formula; functional; remark; Em of the substitutional Ti–Ir vacancy pair along [-111] [eV]; Em of the substitutional Ti–Ir vacancy pair along [1-45] [eV]
titanium impurity diffusion along the Σ7 [-111](321) STGB of FCC iridium; RPBE; the same calculation in r2SCAN missed its lab check; 1.44; 1.56